zinc blende AlN doped with 33.3% Gd on the cation sites, 0 GPa, Al₃₂Gd₁₆N₄₈ quasirandom supercell, single configuration by r2SCAN (remark: not checked against measurements) -> lattice constant a 4.678 Å
wurtzite GaN with Y on 16.7% of the cation sites, (0001) film at +1% biaxial strain, one quasi-random Ga40Y8N48 cell by r²SCAN+rVV10 (remark: not checked against measurements) -> lattice constant a 3.317 Å, lattice constant c 5.204 Å
Ga-doped wurtzite Al₀.₇₅Sc₀.₂₅N with Ga on 8.33% of cation sites, (0001) film, ε_xx = ε_yy = +2%, single SQS cell (Al₃₂Sc₁₂Ga₄N₄₈) by r2SCAN (remark: not checked against measurements) -> lattice constant a 3.292 Å, lattice constant c 4.934 Å
LiRh₂Ge (lithium rhodium germanide) (space group Fm-3m) by RPBE -> lattice constant a 5.956 Å